{"formula": "orthorhombic Ba2SiS4", "sg": "Ama2", "xc": "PET-OMat-S (machine-learned potential)", "volume [Å³ per atom]": 29}